First-principles data

reaction RhCl(CO)2* + B* → Rh(CO)2* + BCl* on the Rh(211) surface / optB88-vdW//rev-vdW-DF2 (remark: this method puts whole depositions too far uphill) / reaction energy for separately adsorbed reactants and products 0.01 eV
protonolysis channel of the gas-phase WF6 + HN(CH3)2 reaction leading to W(N(CH3)2)F5 + HF / PBE0-D3(BJ)//ωB97X-D3(BJ) (remark: the same calculation in ωB97M-V missed its lab check on activation energies) / Δ‡H at 298 K (singlet PES, referenced to separated reactants) 80.1 kJ mol⁻¹
cubic NiAl (nickel monoaluminide) (Pm-3m), Zr_Ni at the (112) APB, R = 1/2[11-1] / PBEsol on r2SCAN geometries (remark: not checked against measurements; the reference site may not be converged; may be too low, as whole planes slid) / segregation energy at the site closest to the fault plane (negative = bound) -1.519 eV
clean (110) surface of molybdenum in comparison with amorphous HfO2 bearing 6.7 OH per square nanometer, initial uptake of MoCl5 after the inhibitor pyridine (100 Pa; a full layer wherever it stays), p_precursor = 10 Pa / transition-state theory on optB88-vdW//r2SCAN+rVV10 (no better than guessing on published processes) (remark: r2SCAN+rVV10 missed its lab check on sticking probabilities; first steps on ideal surfaces, not a film's selectivity; one patch of a glass that a learned potential made; this approach missed its lab check on selectivity; uptake on HfO2 may be too high; uptake on Mo(110) may be too high) / orders of magnitude by which uptake on Mo(110) is faster than on HfO2 at 250 °C 0.0
reaction Cu(hfac)2* → Cu(CF3C(O)CC(CF3)O)(hfac)* + H* on Al-terminated θ-CuAl2(001) precovered with 21.9 Cu per nm², 1.83 nm² cell, hfac: hexafluoroacetylacetonate / optB88-vdW//rev-vdW-DF2 (remark: the same calculation in rev-vdW-DF2 missed its lab check on clean surfaces' barriers; the surface itself rearranges; counts from the reactant's rearranged layer; the layer is metastable) / TS energy vs. gas-phase reactant -2.00 eV
α-quartz silicon dioxide (P3_221), pair made of S substituting for O and a F interstitial defect, C1 geometry, q = 0 / HSE06 at r2SCAN's lattice / F–Si bond length at the defect 1.594 angstrom
missing O atom near the interface of amorphous Al2O3 with amorphous InGaZnO4, site with 1 Al, 1 Ga and 1 In neighbors in amorphous InGaZnO4, 0.7 Å away from interface 2 / HSE06 (remark: one site in one model; one charge is only metastable; the glass itself may hold the carrier; not converged with the cell's size; a lower structure may be missing; this method missed its lab check; includes rebonding) / ΔQ (+2/0) 19.2 amu^½ Å
wurtzite gallium(III) nitride, Mo interstitial defect / DD-RSH-CAM (remark: a lower state may be missing; this method missed its lab check on levels) / ZPL (h⁺ capture at q = +2) 2.00 eV / Franck–Condon shift for hole capture at charge +2 0.75 eV / average phonon energy for hole capture in charge state +2 63 meV / lower bound on the electron–phonon coupling strength (Huang–Rhys S) for hole capture at defect charge +2 11.9 / classical activation energy for non-radiative capture of a hole by the defect with charge +2 0.52 eV / vertical emission energy for radiative hole capture by the +2 state 1.25 eV